Simulation summary

* amorphous InGaZnO4 with a low mass density of 5.24 g cm⁻³, In atom (bonded to 5 O at 2.07 to 2.29 Å), defect-free, quenched sample 5: LAK on r2SCAN geometries (remark: such values missed their lab check, which had only other elements; a learned potential made the glass) quadrupole coupling C_Q of ¹¹⁵In -172 MHz